Computed values

r2SCAN gives the Mg_Mo-C_i pair in cubic Mo (Im-3m) (108-site cell, d_pair = 3.50 Å, 2 host neighbors in common, CN(C–Mo) = 6) a change in total relaxation volume on association of the two defects of 0.0 Å^3, a maximum displacement d_max of the host atoms of 0.39 Å, a net Bader charge of magnesium of 1.51 e, a shortest magnesium-molybdenum distance of 2.78 Å, an off-centre shift of magnesium relative to its lattice site of 0.02 Å and a net Bader charge of carbon of -1.50 e.